DFT results

compound	symmetry	system	functional	remark	lowest zone-centre optic mode frequency (negative when imaginary) [cm⁻¹]
MnLiCsTe2	I-4m2	ε_biax = +0.8% in the (001) plane	HSE06	not the ground state	43.76
TaCo2In	Fm-3m	on the lattice of TaRu2In	PBEsol	-	119.7